Calculated properties

r2SCAN+rVV10 predicts that FeIn2SiSe6 [P2_12_12, No. 18] has a magnetic moment of 0.0 μB/atom.
r2SCAN meta-GGA gives V2GaSn intermetallic [Fm-3m, No. 225] a magnetic moment of 0.0 μB/atom.